Computed values

With AM05, we obtain for tetragonal MgWPd6 in P4/mmm an electronic density of states near the Fermi level (within about 0.4 eV) of 0.467 states/eV per atom.